Computed values

formula & space group & case & method & result \\
\hline
CaFe2PN & Cmcm & - & r²SCAN & P rms displacement from equilibrium along a, ⟨u_a²⟩^(1/2), at 298 K 0.066 Å; root mean square displacement (RMSD) of P along the crystallographic b axis at 298 K 0.066 Å; u_rms,∥c(P, 298 K) 0.068 Å; N rms displacement from equilibrium along a, ⟨u_a²⟩^(1/2), at 298 K 0.078 Å; root mean square displacement (RMSD) of N along the crystallographic b axis at 298 K 0.062 Å; u_rms,∥c(N, 298 K) 0.074 Å \\
zircon-type YAsO4 & I41/amd & electrons & HSE06 + SOC & thermopower at 300 K for a doping level of 1e+18 cm⁻³ -396 uV/K; thermopower at 300 K for a doping level of 1e+19 cm⁻³ -206 uV/K; thermopower at 300 K for a doping level of 1e+20 cm⁻³ -65 uV/K \\